DFT results

[r2SCAN] Ba2NiSi3 (P-62m), (11-20) surface, no spin: E_surf = 0.66 J m-2